1. Mg in place of Ga or In at the interface of TiN(001) on In0.5Ga0.5As(001), 1.44×10¹⁴ per cm²: DFT-HSE06 (remark: an idealized interface; the same calculation in r2SCAN failed its lab check on Si and Ge) segregation energy (from the interior of In0.5Ga0.5As) -0.59 eV
2. Au(001)/GaAs(001) interface with Mg on the Ga site, 1.56 × 10¹⁴ atoms per square centimeter: DFT-r2SCAN (remark: an idealized interface; this method failed its lab check on Si and Ge) segregation energy (from the interior of GaAs) -0.90 eV, shift of the electron barrier (doped less clean) 0.15 eV
3. H as an interstitial at the interface of TiSi(101) on Si(001), 1.69×10¹⁴ per cm²: DFT-r2SCAN (remark: an idealized interface; this method failed its lab check) segregation energy (from the interior of Si) -1.48 eV, segregation energy (from the interior of TiSi) 0.01 eV, partition energy (inside TiSi less inside Si) -1.48 eV, shift of the electron barrier (doped less clean) -0.04 eV
4. boron substituted for germanium or silicon at the interface of Ge grown on Si(001), 1.69 × 10¹⁴ atoms per square centimeter: DFT-r2SCAN segregation energy (from the interior of Si) -0.35 eV, segregation energy (from the interior of Ge) 0.11 eV, partition energy (inside Ge less inside Si) -0.46 eV
5. Te in place of As at the interface of AlAs on GaAs(001), 1.56×10¹⁴ per cm²: DFT-r2SCAN segregation energy (from the interior of GaAs) 0.03 eV, segregation energy (from the interior of AlAs) -0.03 eV, partition energy (inside AlAs less inside GaAs) 0.06 eV
6. interfacial Be occupying Al or Ga lattice sites in the AlAs/GaAs(001) heterostructure, 1.56 × 10¹⁴ atoms per square centimeter: DFT-r2SCAN segregation energy (from the interior of GaAs) 0.06 eV, segregation energy (from the interior of AlAs) -0.34 eV, partition energy (inside AlAs less inside GaAs) 0.39 eV
7. Mg in place of Ge or Si at the interface of Si on Si0.75Ge0.25(001), 0.83×10¹⁴ per cm²: DFT-r2SCAN (remark: the alloy is an ordered stand-in) segregation energy (from the interior of Si0.75Ge0.25) 0.00 eV, segregation energy (from the interior of Si) -0.23 eV
8. PtSi(110)/Si(111) interface with Sn substituted for Si, 0.65 × 10¹⁴ atoms per square centimeter: DFT-r2SCAN (remark: an idealized interface; this method failed its lab check) segregation energy (from the interior of Si) -0.89 eV, segregation energy (from the interior of PtSi) -1.13 eV, shift of the electron barrier (doped less clean) -0.01 eV
9. Pb_Ge at the GaAs/Ge(110) heterointerface, 1.46 × 10¹⁴ atoms per square centimeter: DFT-r2SCAN segregation energy (from the interior of Ge) -0.11 eV, shift of the band offsets (GaAs less Ge) 0.04 eV
10. Er3Si5(11-21)/Si(001) interface with C substituted for Si, 1.69 × 10¹⁴ atoms per square centimeter: DFT-HSE06 (remark: another sort of site lies lower; a nearly equal site gives another shift; an idealized interface; the same calculation in r2SCAN failed its lab check) segregation energy (from the interior of Si) -0.47 eV, segregation energy (from the interior of Er3Si5) -0.90 eV, partition energy (inside Er3Si5 less inside Si) 0.43 eV
11. Sb_Si at the C49-TiSi2(021)/Si(110) interface, 1.19 × 10¹⁴ atoms per square centimeter: DFT-HSE06 (remark: the contact is strongly strained; the reference site may not be converged; an idealized interface; the same calculation in r2SCAN failed its lab check) segregation energy (from the interior of Si) -1.52 eV, segregation energy (from the interior of C49-TiSi2) -1.55 eV, partition energy (inside C49-TiSi2 less inside Si) 0.02 eV
12. F_O at the Au(001)/β-Ga2O3(100) interface, 2.83 × 10¹⁴ atoms per square centimeter: DFT-r2SCAN (remark: a lone dopant may differ; an idealized interface; this method failed its lab check on Si and Ge) segregation energy (from the interior of β-Ga2O3) -0.96 eV, shift of the electron barrier (doped less clean) -0.07 eV
13. B substituting for Si at the type-B CoSi2(111)/Si(111) interface, 0.65 × 10¹⁴ atoms per square centimeter: DFT-r2SCAN (remark: another sort of site lies lower; the contact is strongly strained; an idealized interface; this method failed its lab check) segregation energy (from the interior of Si) -0.18 eV, segregation energy (from the interior of CoSi2) -0.81 eV
14. N_Ge or N_Si at the Ge/Si0.25Ge0.75(001) heterointerface, 1.59 × 10¹⁴ atoms per square centimeter: DFT-HSE06 (remark: another sort of site lies lower; the alloy is an ordered stand-in) segregation energy (from the interior of Si0.25Ge0.75) 0.00 eV, segregation energy (from the interior of Ge) -0.15 eV, partition energy (inside Ge less inside Si0.25Ge0.75) 0.15 eV
15. SiO2/Si(001) graded interface with In substituted for Si, 1.69 × 10¹⁴ atoms per square centimeter: DFT-HSE06 (remark: a lone dopant may differ; an idealized interface; this method failed its lab check) segregation energy (from the interior of Si) -0.42 eV
16. La in place of Ni at the interface of NiSi(001) on Si(001), 0.56×10¹⁴ per cm²: DFT-r2SCAN (remark: another sort of site lies lower; the contact is strongly strained; an idealized interface; this method failed its lab check) segregation energy (from the interior of NiSi) -4.08 eV
17. Sb in place of N at the interface of Al0.25Ga0.75N on GaN(0001), 2.85×10¹⁴ per cm²: DFT-HSE06 segregation energy (from the interior of GaN) -0.03 eV, segregation energy (from the interior of Al0.25Ga0.75N) -0.43 eV, partition energy (inside Al0.25Ga0.75N less inside GaN) 0.40 eV, shift of the band offsets (Al0.25Ga0.75N less GaN) -0.16 eV
18. carbon replacing silicon at the interface between NiSi2(110) and Si(110), 0.8 × 10¹⁴ atoms per square centimeter: DFT-r2SCAN (remark: another sort of site lies lower; an idealized interface; this method failed its lab check) segregation energy (from the interior of Si) -0.32 eV, segregation energy (from the interior of NiSi2) -2.77 eV, shift of the electron barrier (doped less clean) 0.02 eV
19. P in place of Ge or Si at the interface of CoSi2(001) on Si0.5Ge0.5(001), 0.81×10¹⁴ per cm²: DFT-r2SCAN (remark: the contact is strongly strained; an idealized interface; this method failed its lab check) segregation energy (from the interior of Si0.5Ge0.5) -1.09 eV, segregation energy (from the interior of CoSi2) -0.63 eV
20. interfacial Mn occupying Ga or In lattice sites in the In0.25Ga0.75N/GaN(0001) heterostructure, 2.85 × 10¹⁴ atoms per square centimeter: DFT-r2SCAN (remark: a nearly equal site gives another shift) segregation energy (from the interior of GaN) -0.17 eV, segregation energy (from the interior of In0.25Ga0.75N) 0.04 eV, partition energy (inside In0.25Ga0.75N less inside GaN) -0.20 eV, shift of the band offsets (In0.25Ga0.75N less GaN) 0.12 eV
21. C in place of As at the interface of In0.25Ga0.75As on GaAs(001), 0.78×10¹⁴ per cm²: DFT-r2SCAN segregation energy (from the interior of GaAs) -0.10 eV, segregation energy (from the interior of In0.25Ga0.75As) 0.03 eV
22. platinum substitution for titanium at the TiN(001)/Si(001) interface, 1.35 × 10¹⁴ atoms per square centimeter: DFT-r2SCAN (remark: the contact is strongly strained; an idealized interface; this method failed its lab check) segregation energy (from the interior of TiN) -4.39 eV
23. C in place of N at the interface of HfN(111) on GaN(0001), 0.71×10¹⁴ per cm²: DFT-r2SCAN (remark: the reference site may not be converged; an idealized interface; this method failed its lab check on Si and Ge) segregation energy (from the interior of GaN) -1.17 eV, segregation energy (from the interior of HfN) 0.24 eV
24. O as an interstitial at the interface of NiSi(001) on Si(001), 1.12×10¹⁴ per cm²: DFT-HSE06 (remark: another sort of site lies lower; the contact is strongly strained; an idealized interface; the same calculation in r2SCAN failed its lab check) segregation energy (from the interior of Si) -0.92 eV, segregation energy (from the interior of NiSi) -3.09 eV, partition energy (inside NiSi less inside Si) 2.17 eV
25. Al(001)/Ge(001) interface with In on the Ge site, 1.55 × 10¹⁴ atoms per square centimeter: DFT-HSE06 (remark: the reference site may not be converged; an idealized interface; the same calculation in r2SCAN failed its lab check) segregation energy (from the interior of Ge) -0.93 eV
26. Be in place of In at the interface of Au(001) on InP(001), 1.43×10¹⁴ per cm²: DFT-r2SCAN (remark: the reference site may not be converged; an idealized interface; this method failed its lab check on Si and Ge) segregation energy (from the interior of InP) -0.58 eV
27. Au(001)/InP(001) interface with Ga on the In site, 1.43 × 10¹⁴ atoms per square centimeter: DFT-HSE06 (remark: an idealized interface; the same calculation in r2SCAN failed its lab check on Si and Ge) segregation energy (from the interior of InP) -0.01 eV, shift of the electron barrier (doped less clean) -0.01 eV
28. interstitial F at the AlAs/GaAs(001) interface, 0.78 × 10¹⁴ atoms per square centimeter: DFT-r2SCAN segregation energy (from the interior of GaAs) -0.82 eV, segregation energy (from the interior of AlAs) -0.15 eV
29. thallium occupying Ge or Si lattice sites at the interface of Si0.5Ge0.5 on (001)-oriented silicon, 0.84 × 10¹⁴ atoms per square centimeter: DFT-r2SCAN (remark: the alloy is an ordered stand-in) segregation energy (from the interior of Si) -0.20 eV, segregation energy (from the interior of Si0.5Ge0.5) 0.07 eV
30. TiSi(001)/Si(111) interface with C substituted for Si, 1.95 × 10¹⁴ atoms per square centimeter: DFT-HSE06 (remark: another sort of site lies lower; the contact is strongly strained; a lone dopant may differ; an idealized interface; the same calculation in r2SCAN failed its lab check) segregation energy (from the interior of Si) -0.96 eV, segregation energy (from the interior of TiSi) -1.73 eV, partition energy (inside TiSi less inside Si) 0.77 eV
31. Ti3SiC2(0001)/4H-SiC(0001) interface with interstitial chlorine, 3.05 × 10¹⁴ atoms per square centimeter: DFT-r2SCAN (remark: a lone dopant may differ; an idealized interface; this method failed its lab check on Si and Ge) segregation energy (from the interior of 4H-SiC) -5.81 eV, segregation energy (from the interior of Ti3SiC2) 1.22 eV, partition energy (inside Ti3SiC2 less inside 4H-SiC) -7.03 eV, shift of the electron barrier (doped less clean) -0.30 eV
32. TiSi(001) film on Si(111) substrate, Pt on the Ti site at the interface, 1.95 × 10¹⁴ atoms per square centimeter: DFT-HSE06 (remark: another sort of site lies lower; the contact is strongly strained; an idealized interface; the same calculation in r2SCAN failed its lab check) segregation energy (from the interior of TiSi) -0.51 eV